With r2SCAN+rVV10, we obtain for the etch step (*Si)(*SiH)2SiCl + HCl(g) → (*Si)(*SiH)SiCl2 + *SiH2 (HCl breaking the Si-Si chain bond) on Si(110) with a monolayer of H (one on each outermost Si atom) (1.25 nm² slab model) (remark: not checked against measurements) an adsorption energy before reaction (negative if bound) of -0.20 eV and a reaction energy (from the separated reactants to the product) of 0.86 eV.